First-principles data

When LaIr3GeSi (P6/mmm) (-1.5% biaxial strain in the (0001) plane) is calculated with PET-OMat-S (machine-learned potential), the elastic strain energy is 8.205 meV per atom and the mean biaxial stress (tension positive) is -5.114 GPa.
We ran PBE on GeSi2N4 (Pm) (-1% strain applied along the [001] axis) and found that its atomic volume is 11 Å^3/atom.
When Ta2O5 (Cmmm) (-3% uniaxial strain along [100]) is calculated with PBE, the unit cell dimension a is 3.755 Å, the b is 13.38 Å, the c is 3.896 Å, the mass per unit volume is 7.499 g/cm3, the average nearest-neighbor distance ⟨dNN⟩ is 1.940 Å and the shortest Ta–neighbor distance in the first coordination shell is 1.915 Å. In experiments on unstrained Ta2O5 (phase not stated), the density is 8.2 g/cm³ (printed as specific gravity).
We ran PBEsol on Zr3Si3P8 (P-6) (under 10 GPa pressure) and found that its density of states N(E) averaged over approximately EF ± 0.4 eV is 0.403 states/eV per atom.
We ran PET-MAD-S 1.6 (machine-learned potential) on Ge4Si3C (P3m1) and found that its atomic volume is 19 Å^3/atom.
When GaAlInB5N8 (Pm) is calculated with PBEsol, the effective mass of electrons is 0.76 m_e.
We ran PBE on PtPdRu2Si4 (Pm) (in the PtPdNi2Si4 lattice) and found that its average nearest-neighbor distance ⟨dNN⟩ is 2.401 Å and its average distance from the Ru site to its 10 nearest neighbors is 2.602 Å.
We ran PBE on Mn2NiZnAl4 (Pmmm) and found that its density of states N(E) averaged over approximately EF ± 0.2 eV is 0.423 states/eV per atom, its spin polarization P close to the Fermi level is -3.20 % and its maximum spin magnetic moment on a single atom is 2.429 μB.
We ran PBEsol on ordered PdSn0.75Si0.25 (R3) (remark: doubtful: it includes the strain energy of another functional's geometry) and found that its heat of formation is -0.4 eV atom⁻¹.
We ran PBE on Mn2AlO4 (Imma) (+0.5% biaxial strain in the (001) plane) and found that its unit cell dimension a is 6.101 Å, its b is 6.101 Å, its c is 8.024 Å, its mass per unit volume is 4.466 g/cm3, its average nearest-neighbor distance ⟨dNN⟩ is 1.867 Å and its shortest Mn–neighbor distance in the first coordination shell is 1.992 Å.
When a 2D sheet of NbTeSe is calculated with revPBE, the density of states N(E) averaged over approximately EF ± 0.2 eV is 1.008 states/eV per atom.
We ran PET-OMAD-S (machine-learned potential) on B2 nickel monoaluminide (Pm-3m) (uniaxially strained by +2% along [111], zero transverse strain) and found that its elastic strain energy is 4.174 meV per atom and its uniaxial stress σ (positive in tension) is 5.527 GPa.
We ran rigid-ion Morse (force field) on SnSi2O6 (C2) and found that its atomic volume is 15 Å^3/atom.
We ran EAM (force field) on FePtAuNi (Pmmm) (under 8 GPa pressure) and found that its atomic volume is 13 Å^3/atom.
We ran PET-OMat-S (machine-learned potential) on ordered Mg0.5Zn0.5O (R-3m) (-1.6% strain applied along the [1-100] axis) and found that its atomic volume is 10 Å^3/atom.
When ordered CsGeCl1.5Br1.5 (P-4m2) (under 1.5 GPa pressure) is calculated with PBE, the volume change is -5.177 %.